Computed values

compound	space group	system	functional	remark	lattice thermal conductivity at 300 K (perpendicular to c) [W/(m K)]	lattice thermal conductivity at 300 K (along c) [W/(m K)]
4H-silicon carbide	P6_3mc, no. 186	Ru dopant on a C site, 4H, C(k) site, neutral charge state, defect concentration 1×10²⁰ cm⁻³	HSE06 (partly with r²SCAN force constants) + T-matrix and Boltzmann transport	the same calculation in r2SCAN missed its lab check; from a small supercell, whose images affect the defect strongly; rough, as it relaxed to another structure than r2SCAN's; that move may be an artifact of one k-point	147	131